1. CoGeNi, film, in (101̄0) orientation,, ca. 11 Å thick, in the ordered crystal's own setting, outermost Co sites occupied by Ir: DFT (r2SCAN) magnetic moment per atom 0.30 μ_B/atom
2. monoclinic AgP₂S₆V (P2/c, #13), isolated sheet, 1-layer: r²SCAN+D3(BJ) (remark: not the ground state) magnetic moment per atom 0.20 μ_B/atom